1. cubic HfPdNiAl in No. 216: hybrid DFT (HSE06) theoretical band gap 0.0 eV
2. orthorhombic TaNb$_{2}$W$_{5}$ in No. 38: TASK density of states N(E) averaged over approximately E$_{F}$ ± 0.4 eV 0.493 states/eV per atom
3. cubic MgAuSb in No. 216, (001) plane strained biaxially by +1%: hybrid DFT (HSE06) density of states N(E) averaged over approximately E$_{F}$ ± 0.2 eV 0.101 states/eV per atom, total energy per atom referenced to zero strain 1.221 meV per atom, mean biaxial stress (tension positive) 0.870 GPa
4. orthorhombic MoAg in No. 51: DFT (LDA) formation energy from the elements 0.5 eV atom⁻¹
5. tetragonal V$_{3}$PdCu in No. 107, (001) plane strained biaxially by -1.5%: DFT (r2SCAN) density of states N(E) averaged over approximately E$_{F}$ ± 0.2 eV 0.859 states/eV per atom, total energy per atom referenced to zero strain 4.727 meV per atom, mean biaxial stress (tension positive) -3.550 GPa
6. tetragonal ordered Cs$_{0.5}$Na$_{0.5}$Br in No. 129, (001) plane strained biaxially by +1.5%: hybrid DFT (HSE06) conduction-band effective mass 0.37 m_e
7. tetragonal MnRu$_{5}$Ga$_{4}$ in No. 123: DFT-PBEsol cell volume per atom 13 Å³/atom
8. triclinic MgCu$_{2}$In$_{2}$S$_{5}$ in No. 1, Cm atomic arrangement: DFT (r2SCAN) length of lattice vector a 3.953 Å, lattice constant b 5.510 Å, c 10.43 Å, crystal density 4.181 g/cm³, ⟨d$_{NN}$⟩ 2.353 Å
9. tetragonal NaHSe in No. 129: DFT (LDA) cell volume per atom 19 Å³/atom
10. ε-Fe$_{3}$N, AFM ↑↓↑↓: AM05 total magnetic moment per atom 0.0 Bohr magnetons per atom [lab value: Fe3N (ε, P6322): saturation moment per atom = 1.49 μB (298 K)]
11. monoclinic V$_{2}$O$_{3}$ in No. 12: PBEsol+DMFT largest local d moment surviving at long times in the paramagnet 1.353 Bohr magnetons, largest instantaneous d-shell moment m$_{inst}$ 1.953 Bohr magnetons, quasiparticle mass enhancement 1/Z 3.757
12. hexagonal ScTaPt$_{4}$Ga$_{2}$ in No. 187: hybrid DFT (HSE06) cell volume per atom 17 Å³/atom
13. monoclinic K$_{4}$LiCuAsP in No. 8: AK13 conduction-band effective mass 0.87 m_e
14. orthorhombic Ti$_{3}$Rh in No. 63: DFT-PBEsol lowest zone-center optical phonon frequency (negative if imaginary) 136.3 cm⁻¹
15. rhombohedral Ta$_{7}$Cu$_{6}$ in No. 166, (0001) plane strained biaxially by +1%: DFT (r2SCAN) theoretical band gap 0.0 eV
16. monoclinic Ca$_{2}$Ag$_{2}$MnNi$_{7}$ in No. 6: optB86b-vdW (remark: doubtful: it includes the strain energy of another functional's geometry) formation energy from the elements -0.1 eV atom⁻¹